DFT results

## Mn$_6$RuGe [Fm-3m]
r2SCAN meta-GGA results
remark: the magnetic order is undecided
largest local moment: 3.78 μB
J$_s$: 0.67 T
magnitude of the spin polarisation of the Fermi-level density of states: 4 %
E(lowest non-FM order) − E(FM): -211 meV per magnetic atom

## Ca(O2)2 [P42/mnm]
r2SCAN meta-GGA results
largest local moment: 0.32 μB
J$_s$: 0.00 T
E(lowest non-FM order) − E(FM): -1 meV per magnetic atom

## CaMn3TiO8 [Cm]
r2SCAN meta-GGA results
remark: the magnetic order is undecided
largest local moment: 4.08 μB
J$_s$: 0.08 T
E(lowest non-FM order) − E(FM): -19 meV per magnetic atom

## MnNbO3 [Im-3]
r2SCAN meta-GGA results
largest local moment: 4.49 μB
J$_s$: 0.81 T
magnitude of the spin polarisation of the Fermi-level density of states: 80 %
E(lowest non-FM order) − E(FM): 13 meV per magnetic atom

## Fe$_2$(NH$_3$)$_2$O$_3$ [R32]
r2SCAN meta-GGA results
largest local moment: 3.46 μB
J$_s$: 0.00 T
E(lowest non-FM order) − E(FM): -462 meV per magnetic atom

## Mg$_4$Ni$_2$SiO$_8$ [I4/mmm]
HSE06 hybrid DFT results
largest local moment: 1.67 μB
J$_s$: 0.00 T
E(lowest non-FM order) − E(FM): -112 meV per magnetic atom

## TiV2H6 [Immm]
r2SCAN meta-GGA results
largest local moment: 1.21 μB
J$_s$: 0.00 T
magnitude of the spin polarisation of the Fermi-level density of states: 0.0 %
E(lowest non-FM order) − E(FM): -71 meV per magnetic atom

## LiCrSiO$_4$ [Cmcm]
r2SCAN+U results
largest local moment: 2.42 μB
J$_s$: 0.00 T
E(lowest non-FM order) − E(FM): -13 meV per magnetic atom

## LiGdCuI5 [I-4]
r2SCAN meta-GGA results
largest local moment: 7.01 μB
J$_s$: 0.00 T
E(lowest non-FM order) − E(FM): -2 meV per magnetic atom

## EuIn$_2$ [P6/mmm]
GGA-PBE results
largest local moment: 6.92 μB
J$_s$: 1.00 T
magnitude of the spin polarisation of the Fermi-level density of states: 27 %
E(lowest non-FM order) − E(FM): 19 meV per magnetic atom

## TlNiCl3 [P63/mmc]
r2SCAN+U+rVV10 results
largest local moment: 1.66 μB
J$_s$: 0.00 T
E(lowest non-FM order) − E(FM): -9 meV per magnetic atom

## LaNiO3 [C2/m]
r2SCAN+rVV10 results
largest local moment: 1.37 μB
J$_s$: 0.20 T